Mn2CaGe2 [I4/mmm]; r2SCAN; magnetization M: 0.00 Bohr magnetons per atom
TiNpUO6 [Pc]; r2SCAN; volumetric mass density: 9.13 g cm⁻³; signed distance to the hull of all other phases (positive above): 22 meV/atom; energy of cohesion: 7.05 eV atom⁻¹
Na2RbBO3 [Pmmn]; PBE; volumetric mass density: 3.16 g cm⁻³; signed distance to the hull of all other phases (positive above): -24 meV/atom; energy of cohesion: 4.60 eV atom⁻¹
Mn2HgTe2 [I4/mmm]; r²SCAN+rVV10; maximum on-site magnetic moment: 4.18 μB; μ_0M_s: 0.00 T; FM stabilisation energy against the most favourable competing order: -338 meV per magnetic atom